We ran PET-OMat-S (machine-learned potential) on cesium mercury scandium chloride (CsHgScCl₆) in P312 and found that its formation energy from the elements is -1.8 eV atom⁻¹.
When BaMgBi₂ intermetallic in I4/mmm is calculated with DFT (PBEsol), the elastic stiffness constant C44 is 23.99 GPa, the ν (Hill average) is 0.210, the vL (polycrystal) is 3.021 km/s, the isotropic aggregate VS is 1.831 km/s and the θD from the mean sound velocity is 187.6 K.
When titanium tantalum thallium carbide (Ti₃TaTl₂C₂) in P3m1 is calculated with optB86b-vdW, the electronic DOS in a window of about ±0.2 eV centered on the Fermi energy is 0.388 states/eV per atom.
We ran GW (G₀W₀@HSE06) on CoGe₂F₆ in P-1 (lattice parameters set to CrGe₂F₆ values) and found that its calculated band gap is 6.7 eV.
We ran rigid-ion Morse (force field) on SrCu2O2 in I41/amd (+1.5% biaxial strain in the (110) plane, other dimensions held) (remark: doubtful: it relaxed to a cell whose proportions differ from the given one's by over 8%) and found that its total energy per atom referenced to zero strain is 3.329 meV/atom and its mean in-plane normal stress in the tension-positive convention is 2.477 GPa.
We ran OFR2 on LaNi₄Al₃ intermetallic in R-3m and found that its calculated band gap is 0.0 eV.
When AuS₂Cl in C222₁ is calculated with HSE06+D3, the calculated smallest direct gap is 1.901 eV.
When hafnium zirconium titanium oxide (Hf₂ZrTiO₈) in I-42m is calculated with SevenNet-0 (machine-learned potential), the formation energy from the elements is -3.4 eV atom⁻¹.
We ran DSH on Sr₃Mg₃SeTeS₄ in C2 and found that its calculated smallest direct gap is 3.359 eV.
We ran GW (G₀W₀@PBEsol) on Ag2PbSiO4 in I-4 (at 16 GPa) and found that its calculated band gap is 1.9 eV.
We ran optPBE-vdW on CrMnSb₂O₈ in Cmmm ([010], [100] shear strain component = +1.5%) and found that its calculated band gap is 0.0 eV.
When SiH₃F in P2₁/c is calculated with r2SCAN+D3(BJ), the average volume per atom is 13 Å³ per atom.
When C₁₀H₇Cl₂NO₃S in P-1 is calculated with DD-RSH-CAM, the calculated band gap is 5.5 eV.
When LuTaN₂O in P2₁/c is calculated with MACE-MPA-0 (machine-learned potential), the formation energy from the elements is -2.1 eV atom⁻¹.
We ran PET-OMat-S (machine-learned potential) on strontium lithium yttrium sulfide (SrLi₂Y₃S₆) in C2/m and found that its average volume per atom is 22 Å³ per atom.
When C₆H₆AlIO₂ in P-1 is calculated with HSE06+D3, the average volume per atom is 12 Å³ per atom.
When Pb₃SnSeSTe₂ in Pm (Pm chemical order, 20% hetero-pairs) is calculated with HSE06 hybrid DFT, the volumetric mass density is 7.463 g/cm^3, the average nearest-neighbor distance ⟨dNN⟩ is 2.967 Å, the lattice parameter along the a axis is 7.655 Å, the lattice constant b is 4.416 Å, the lattice constant c is 14.75 Å and the lattice angle β of the conventional cell is 99.06 degrees.
We ran LDA+U on lanthanum copper arsenide (LaCu₂As₂) in P-3m1 and found that its electronic DOS in a window of about ±0.2 eV centered on the Fermi energy is 0.558 states/eV per atom.
When V₃GeO₈ in Immm is calculated with SCAN (remark: doubtful: so small a gap may close between the k-points), the calculated band gap is 0.0 eV.
We ran r2SCAN meta-GGA on CoAgSn₂ intermetallic in P-3m1 (lattice parameters set to CoCuSn₂ values) and found that its electronic DOS in a window of about ±0.2 eV centered on the Fermi energy is 0.518 states/eV per atom and its mean Fermi velocity ⟨vF⟩ is 6.666 10⁵ m/s.
When Hg2ZnSe2Te in I-4m2 is calculated with SevenNet-0 (machine-learned potential), the incompressibility is 42 GPa.
When C8H32B6CrO2 in P21/c is calculated with r2SCAN+SOC (remark: not the ground state; doubtful: the run may have ended in a false, metastable or unconverged electronic or spin state), the highest spin magnetic moment among all atomic sites is 1.989 μ_B and the largest single-atom μ_orb (magnitude) is 0.009 μ_B.
We ran DFT (PBEsol) on NiCo₆Pt intermetallic in P-6m2 and found that its Hill shear modulus is 120.9 GPa, its Hill-averaged Young's modulus is 311.6 GPa, its elastic stiffness constant C11 is 418.2 GPa, its elastic stiffness constant C12 is 178.2 GPa, its elastic stiffness constant C13 is 141.4 GPa and its elastic stiffness constant C33 is 458.1 GPa.
When MgScNO in Pbcm is calculated with DFT (PBEsol) (remark: without LO-TO splitting), the top zone-centre optical mode is 627 cm^-1.
We ran PET-OMAD-S+D3(BJ) (machine-learned potential) on C₆H₄N₂Se in P2₁/c (at 3 gigapascals) and found that its lowest optical phonon frequency at Γ (imaginary shown as negative) is 34.21 cm^-1.
We ran r2SCAN meta-GGA on Sc₂Ga₄AlInO₁₂ in C2 and found that its average volume per atom is 11 Å³ per atom.
When ramsdellite TiO₂ (+2.4% uniaxial strain parallel to [001]) is calculated with HSE06 hybrid DFT, the calculated band gap is 4.1 eV. Experimentally, unstrained TiO2 (phase not stated) has a band gap of 3.0 eV (298 K).
When Cs2CeBr6 in P-3m1 is calculated with PET-OMat-S (machine-learned potential), the Hill shear modulus is 2.89 GPa, the Hill-averaged Young's modulus is 7.67 GPa, the elastic stiffness constant C11 is 17.37 GPa, the elastic stiffness constant C12 is 6.16 GPa, the elastic stiffness constant C13 is 3.13 GPa and the elastic stiffness constant C33 is 9.92 GPa.
When RuIrO4 in Cmmm (+3% uniaxial strain along [010]) is calculated with DFT (PBEsol), the electronic DOS in a window of about ±0.2 eV centered on the Fermi energy is 0.501 states/eV per atom, the total energy per atom referenced to zero strain is 11.75 meV/atom and the uniaxial stress (tension positive) is 12.09 GPa.
When Cu₂BiSbS₂Cl₄ in Amm2 is calculated with r2SCAN+D3(BJ), the average volume per atom is 21 Å³ per atom.
When strontium titanium ruthenium oxide (Sr₂TiRuO₆) in P4/mmm (P4/mmm chemical order, 67% hetero-pairs) is calculated with HSE06 hybrid DFT (remark: doubtful: it includes the strain energy of another functional's geometry), the ΔE relative to the Fm-3m configuration is 57.96 meV/atom.
When calcium tin oxide (Ca₃SnO₅) in I4/mcm is calculated with r2SCAN meta-GGA, the hole effective mass (harmonic mean over directions) is 2.033 m_e.